DFT results

At the HSE06 ΔSCF on r2SCAN geometries level, a-InGaZnO (In:Ga:Zn = 5:1:3) (defect-free) (remark: such values missed their lab check; a learned potential made the glass) shows a shift in mean E_B(O 1s) − E_B(In 3d) with respect to crystalline In₂O₃, largest of 6 quenched samples of 0.06 eV, a 1σ variation of the shift in mean ΔBE(O 1s − In 3d) across 6 quenched models of 0.05 eV, an ensemble-mean change over 6 quenched samples in the average O 1s minus Zn 2p binding-energy separation relative to crystalline ZnO of -0.44 eV, a change in the mean O 1s − Zn 2p binding-energy difference relative to crystalline ZnO, lowest of 6 quenched samples of -0.55 eV, a shift in mean E_B(O 1s) − E_B(Zn 2p) with respect to crystalline ZnO, largest of 6 quenched samples of -0.35 eV and a 1σ variation of the shift in mean ΔBE(O 1s − Zn 2p) across 6 quenched models of 0.1 eV.